First-principles data

1. tetragonal Pb2ZrHfO6 (P4mm, No. 99): TASK orientationally averaged effective hole mass (harmonic average) 0.650 m₀
2. monoclinic MgCd4Zn3O8 (Pm, No. 6), -1.2% [001] uniaxial strain: DFT (r2SCAN) orientationally averaged effective hole mass (harmonic average) 0.470 m₀, elastic strain energy 0.522 meV atom⁻¹, longitudinal stress in uniaxial tension (+) or compression (−) -0.921 GPa
3. InGa3S4 (P3m1), -1% biaxial strain in the (0001) plane: r2SCAN+rVV10 orientationally averaged effective hole mass (harmonic average) 0.470 m₀, elastic strain energy 2.169 meV atom⁻¹, mean in-plane stress σ_∥ (positive = tensile) -1.447 GPa
4. hexagonal BN, +2% [1-100] uniaxial strain: rev-vdW-DF2 (remark: doubtful) orientationally averaged effective hole mass (harmonic average) 0.957 m₀
5. SiCO4 (P2), -1.2% biaxial strain in the (010) plane: DFT-PBEsol (remark: doubtful) orientationally averaged effective hole mass (harmonic average) 3.996 m₀
6. tetragonal LiLaMo2O8 (I-4, No. 82), at a pressure of 4 GPa: DFT-PBEsol (remark: doubtful) orientationally averaged effective hole mass (harmonic average) 1.974 m₀
7. tetragonal HfTiO4 (I-4m2, No. 119): rSCAN orientationally averaged effective hole mass (harmonic average) 2.671 m₀
8. trigonal WMoS3Te (P3m1, No. 156), strained +2.25% in shear between [1-100] and [0001]: DFT (LDA) orientationally averaged effective hole mass (harmonic average) 0.829 m₀
9. orthorhombic ScYAl2O6 (Imm2, No. 44): DFT (r2SCAN) orientationally averaged effective hole mass (harmonic average) 1.178 m₀
10. cubic KRbInNaCl6 (F-43m, No. 216): DFT (r2SCAN) (remark: doubtful) orientationally averaged effective hole mass (harmonic average) 1.615 m₀
11. orthorhombic Si2GeO6 (C222, No. 21), +2% equibiaxial strain in (100), other strain components zero: PBE+D3(BJ) (remark: doubtful) orientationally averaged effective hole mass (harmonic average) 2.946 m₀
12. rhombohedral AlB5N6 (R32, No. 155), -1% (0001) biaxial strain: PBE+D3(BJ) orientationally averaged effective hole mass (harmonic average) 0.993 m₀, elastic strain energy 6.194 meV atom⁻¹, mean in-plane stress σ_∥ (positive = tensile) -10.50 GPa
13. PtP2SnSe6 (C2): r2SCAN+rVV10 orientationally averaged effective hole mass (harmonic average) 1.887 m₀
14. Pb2ZrTiO6 (P4mm), -3% biaxial strain in the (001) plane: DFT-PBEsol orientationally averaged effective hole mass (harmonic average) 0.491 m₀, elastic strain energy 10.50 meV atom⁻¹, mean in-plane stress σ_∥ (positive = tensile) -3.580 GPa
15. monoclinic MgZnTi2O6 (C2/c, No. 15): rSCAN orientationally averaged effective hole mass (harmonic average) 3.501 m₀
16. rhombohedral SiGe (R3m, No. 160), -0.5% (11-20) biaxial strain: GFN1-xTB (tight binding) (remark: doubtful: the gap is so narrow that the bands may be inverted) orientationally averaged effective hole mass (harmonic average) 0.171 m₀